Computed values

* orthorhombic SnRhIr (space group Pnma, No. 62): DFT (r2SCAN) avg. distance from Ir to its 13 NNs 2.878 Å